Simulation summary

Task: estimate the r2SCAN+rVV10 result for PtAuCl$_4$ (P$\bar{1}$).
Answer: spacing between the uppermost valence band and the next one of like spin 0.05 eV

Q: What does r2SCAN give for Gd$_4$Hf$_3$O$_{12}$ (P$\bar{1}$)?
A: The spacing between the uppermost valence band and the next one of like spin is 0.00 eV.

Task: estimate the r2SCAN+rVV10 result for TlCuTcBr$_6$ (P312).
Answer: spacing between the uppermost valence band and the next one of like spin 0.01 eV

Task: estimate the r2SCAN+U result for Fe$_{11}$Ti$_5$O$_{24}$ (P1).
Answer: spacing between the uppermost valence band and the next one of like spin 0.06 eV and energy spacing ΔE between the α- and β-spin valence-band tops 1.10 eV